Computed values

| Compound | Case | Theory | Remark | ΔE_B(O 1s, initial state) with respect to the pristine-film O average [eV] | Defect-induced initial-state shift in the O 1s binding energy of the same atom [eV] |
|---|---|---|---|---|---|
| a-InGaZnO (In:Ga:Zn = 2:1:1) | O atom (neighbours Zn at 1.93 Å (which has 4 O), In at 2.09 Å (6 O), In at 2.13 Å (5 O); 2.51 Å from the defect) at an O vacancy with one H 2.6 Å away (charge -1; as H on metal; the missing O was bonded to 2 In and 2 Zn; the metals nearest to the vacant site are Zn at 1.6 Å, In at 1.9 Å, In at 2.1 Å, Zn at 2.5 Å and Zn at 3.5 Å) | DFT (r2SCAN) | not checked against measurements; a learned potential made the glass; metals trap two of the electrons, and in HSE06 such forms are almost never as stable as charge +1; without the cell's charged background, about 0.2 eV higher per unit of positive charge; with the core hole its sign may differ | -0.46 | -0.97 |
| amorphous indium gallium oxide with an atomic In:Ga ratio of 3:1 | O atom (bonded to 3 In and 1 Ga; 3.44 Å from the defect) at interstitial H (charge -1; as H on metal; nearest metals Ga at 1.7 Å, In at 2.0 Å, Ga at 2.6 Å, In at 3.6 Å and Ga at 3.7 Å) | DFT (r2SCAN) | not checked against measurements; a learned potential made the glass; usually not the lowest form at this charge; without the cell's charged background, about 0.2 eV higher per unit of positive charge; with the core hole its sign may differ | 0.72 | -0.01 |
| a-InGaZnO (In:Ga:Zn = 3:1:1) | O atom (bonded to 2 In and 2 Ga; to 1 In and 2 Ga without the defect; 2.76 Å from the defect) at an O vacancy with one H 2.8 Å away (charge -1; as H on metal; the missing O was bonded to 3 In; the metals nearest to the vacant site are In at 1.6 Å, In at 1.8 Å, In at 2.3 Å, In at 3.2 Å and Ga at 3.6 Å) | DFT (r2SCAN) | not checked against measurements; a learned potential made the glass; it may ionize in a larger cell; metals trap two of the electrons, and in HSE06 such forms are almost never as stable as charge +1; without the cell's charged background, about 0.2 eV higher per unit of positive charge; with the core hole its sign may differ | 0.01 | 0.19 |
| amorphous gallium zinc oxide with an atomic Ga:Zn ratio of 5:1 | O atom (bonded to 2 Ga and 1 Zn; 2.69 Å from the defect) at an O vacancy holding two H (charge 0; as two H on metals; the missing O was bonded to 2 Ga and 1 Zn; nearest metals Ga at 1.7 Å, Ga at 1.9 Å, Zn at 2.0 Å, Ga at 3.0 Å and Ga at 3.2 Å) | DFT (r2SCAN) | not checked against measurements; a learned potential made the glass; with the core hole its sign may differ | -0.17 | 0.00 |
| a-InGaZnO (In:Ga:Zn = 1:3:2) | O atom (bonded to 1 In and 2 Ga; 2.98 Å from the defect) at an O vacancy with one H 3.9 Å away (charge -1; as H on metal; the missing O was bonded to 1 Ga and 3 Zn; the metals nearest to the vacant site are Ga at 1.6 Å, Zn at 1.6 Å, Ga at 2.0 Å, Ga at 3.2 Å and Ga at 3.3 Å) | DFT (r2SCAN) | not checked against measurements; a learned potential made the glass; it may ionize in a larger cell; metals trap two of the electrons, and in HSE06 such forms are almost never as stable as charge +1; without the cell's charged background, about 0.2 eV higher per unit of positive charge; with the core hole its sign may differ | 0.12 | 0.11 |
| amorphous In-Ga oxide (In:Ga = 2:1) | O atom (bonded to 3 In and 1 Ga; 3.07 Å from the defect) at interstitial H (charge -1; as H on metal; nearest metals Ga at 1.8 Å, In at 1.9 Å, Ga at 2.5 Å, Ga at 2.9 Å and Ga at 3.1 Å) | DFT (r2SCAN) | not checked against measurements; a learned potential made the glass; usually not the lowest form at this charge; without the cell's charged background, about 0.2 eV higher per unit of positive charge; with the core hole its sign may differ | 0.37 | 0.13 |
| amorphous gallium zinc oxide with an atomic Ga:Zn ratio of 1:1 | O atom (bonded to 1 Ga and 2 Zn; 2.89 Å from the defect) at interstitial H (charge +1; as a hydroxyl; nearest metals Zn at 2.4 Å, Zn at 2.4 Å, Zn at 2.6 Å, Ga at 2.7 Å and Zn at 2.7 Å) | DFT (r2SCAN) | not checked against measurements; a learned potential made the glass; includes a lasting rearrangement of the glass; without the cell's charged background, about 0.2 eV higher per unit of positive charge; with the core hole its sign may differ | -0.25 | 0.04 |
| a-InGaZnO (In:Ga:Zn = 1:3:6) | O atom (bonded to 1 Ga and 3 Zn; 2.71 Å from the defect) at an O vacancy holding one H (charge -1; as H on metal; the missing O was bonded to 1 Ga and 3 Zn; nearest metals Ga at 1.8 Å, Zn at 2.0 Å, Zn at 2.0 Å, Zn at 2.6 Å and In at 3.3 Å) | DFT (r2SCAN) | not checked against measurements; a learned potential made the glass; it may ionize in a larger cell; metals trap two of the electrons, and in HSE06 such forms are almost never as stable as charge +1; without the cell's charged background, about 0.2 eV higher per unit of positive charge; with the core hole its sign may differ | 0.63 | 0.33 |
| a-InGaZnO (In:Ga:Zn = 5:1:3) | O atom (bonded to 4 In; 2.73 Å from the defect) at an O vacancy holding one H (charge -1; as H on metal; the missing O was bonded to 3 In and 1 Zn; nearest metals In at 1.6 Å, In at 2.0 Å, Zn at 2.1 Å, In at 2.7 Å and In at 3.4 Å) | DFT (r2SCAN) | not checked against measurements; a learned potential made the glass; it may ionize in a larger cell; metals trap two of the electrons, and in HSE06 such forms are almost never as stable as charge +1; without the cell's charged background, about 0.2 eV higher per unit of positive charge; with the core hole its sign may differ | 0.17 | -0.07 |
| amorphous Ga2O3 | O atom (bonded to 3 Ga; 2.64 Å from the defect) at interstitial H (charge -1; as H on metal; nearest metals Ga at 1.6 Å, Ga at 2.5 Å, Ga at 3.0 Å, Ga at 3.2 Å and Ga at 3.3 Å) | DFT (r2SCAN) | not checked against measurements; a learned potential made the glass; usually not the lowest form at this charge; includes a lasting rearrangement of the glass; without the cell's charged background, about 0.2 eV higher per unit of positive charge; with the core hole its sign may differ | -0.44 | 0.10 |
| amorphous indium zinc oxide with an atomic In:Zn ratio of 5:1 | O atom (bonded to 4 In; 3.03 Å from the defect) at interstitial H (charge +1; as a hydroxyl; nearest metals In at 2.6 Å, In at 2.6 Å, In at 2.6 Å, In at 2.8 Å and In at 3.4 Å) | DFT (r2SCAN) | not checked against measurements; a learned potential made the glass; without the cell's charged background, about 0.2 eV higher per unit of positive charge; with the core hole its sign may differ | -0.03 | -0.03 |
| amorphous indium gallium oxide with an atomic In:Ga ratio of 1:5 | O atom (bonded to 1 In and 2 Ga; 3.53 Å from the defect) at interstitial H (charge -1; as a hydroxyl; nearest metals Ga at 2.2 Å, In at 2.6 Å, Ga at 2.8 Å, Ga at 2.8 Å and Ga at 3.1 Å) | DFT (r2SCAN) | not checked against measurements; a learned potential made the glass; metals trap two of the electrons, and in HSE06 such forms are almost never as stable as charge +1; includes a lasting rearrangement of the glass; without the cell's charged background, about 0.2 eV higher per unit of positive charge; with the core hole its sign may differ | -1.13 | -1.12 |